MgCdPbHgSe4 (I-4) by DFT (LDA) → enthalpy of formation -0.5 eV/atom
1T-PdSe2 (P-3m1) by HSE06+D3(BJ) (remark: doubtful: it includes the strain energy of another functional's geometry) → enthalpy of formation -0.3 eV/atom
Al3 Pt2 Rh1 (#123) by hybrid DFT (HSE06) (remark: doubtful: it includes the strain energy of another functional's geometry) → enthalpy of formation -1.2 eV/atom
Al3 Au1 Hf1 Ni1 Pt1 Zr2 (#44) by SevenNet-l3i5 (machine-learned potential) → enthalpy of formation -0.8 eV/atom
VRh2 (Pnma) by DFT (PBEsol) → enthalpy of formation -0.4 eV/atom
Ir1 Mg1 Sc2 (#123) by TM (remark: doubtful: it includes the strain energy of another functional's geometry) → enthalpy of formation -0.5 eV/atom
B1 Ru1 (#109) by rMS-RPBEl (remark: doubtful: it includes the strain energy of another functional's geometry) → enthalpy of formation -0.2 eV/atom
Au1 Ni2 Sb2 Sn2 (#166) by SevenNet-0 (machine-learned potential) → enthalpy of formation -0.2 eV/atom
Ta4CoP (P4/mcc) by BEEF-vdW (remark: doubtful: it includes the strain energy of another functional's geometry) → enthalpy of formation -0.4 eV/atom
B1 Mg2 Pd6 (#225) by RPA@r2SCAN → enthalpy of formation -0.6 eV/atom
Cd3 Sn1 Te4 (#221) by DFT (PBEsol) → enthalpy of formation -0.3 eV/atom
Al4 Cd3 Ga4 Li1 Ti4 (#42) by r2SCAN-L (remark: doubtful: it includes the strain energy of another functional's geometry) → enthalpy of formation -0.2 eV/atom
Au1 Cu1 Pd4 Pt2 (#139) by PET-OMAD-S (machine-learned potential) → enthalpy of formation 0.0 eV/atom
F6 Ge1 K1 Rb1 (#156) by SevenNet-0 (machine-learned potential) → enthalpy of formation -2.7 eV/atom
Zr5In3 (Cmmm) by PET-OMAD-S (machine-learned potential) → enthalpy of formation -0.3 eV/atom
S3 Se1 Zr2 (#31) by DFT (r2SCAN) (remark: doubtful: it includes the strain energy of another functional's geometry) → enthalpy of formation -1.8 eV/atom
Nb4 Ta5 (#69) by r2SCAN+D3(BJ) → enthalpy of formation 0.0 eV/atom
Ti5SbP2 (I4/mcm) by hybrid DFT (HSE06) (remark: doubtful: it includes the strain energy of another functional's geometry) → enthalpy of formation -1.1 eV/atom
Al5 Cu3 Ir1 Ru1 (#8) by DFT (r2SCAN) → enthalpy of formation -0.5 eV/atom
O3 Pt2 S5 Ti2 (#8) by DFT (r2SCAN) → enthalpy of formation -1.2 eV/atom
Br3 Ce1 Cs2 I3 (#1) by DFT (PBEsol) → enthalpy of formation -1.7 eV/atom
Ag1 Au1 (#51) by MACE-MPA-0 (machine-learned potential) → enthalpy of formation -0.1 eV/atom; vs experimental value: Ag0.5Au0.5 (alloy, Fm-3m): formation enthalpy -0.95 kcal/mol (solid solution)
Cd1 Hg2 Se2 Te1 (#36) by hybrid DFT (HSE06) (remark: doubtful: it includes the strain energy of another functional's geometry) → enthalpy of formation -0.4 eV/atom
Co1 Ta1 Te5 (#63), 2D sheet, 1 monolayer by DFT (PBEsol) (remark: doubtful: it includes the strain energy of another functional's geometry) → enthalpy of formation -0.1 eV/atom
Cr1 Fe5 Ni6 (#12) by BEEF-vdW (remark: doubtful: it includes the strain energy of another functional's geometry) → enthalpy of formation 0.0 eV/atom
Ge2 La1 Mn1 Pd1 (#119) by hybrid DFT (HSE06) (remark: doubtful: it includes the strain energy of another functional's geometry) → enthalpy of formation -0.8 eV/atom
Bi2 Ca1 Pd4 (#136) by TM (remark: doubtful: it includes the strain energy of another functional's geometry) → enthalpy of formation -0.4 eV/atom
Cd1 Ni3 O4 (#223) by hybrid DFT (HSE06) (remark: doubtful: it includes the strain energy of another functional's geometry) → enthalpy of formation -1.1 eV/atom
CaAg2ZnF8 (C2/m) by DFT (LDA) (remark: doubtful: it includes the strain energy of another functional's geometry) → enthalpy of formation -2.2 eV/atom
Hf1 Mo4 N8 W3 (#6) by DFT (r2SCAN) → enthalpy of formation -0.6 eV/atom
Mo1 S10 Ta4 (#160) by BEEF-vdW (remark: doubtful: it includes the strain energy of another functional's geometry) → enthalpy of formation -1.0 eV/atom
Sn4ZrGeS12 (C2/m) by vdW-DF (remark: doubtful: it includes the strain energy of another functional's geometry) → enthalpy of formation -0.7 eV/atom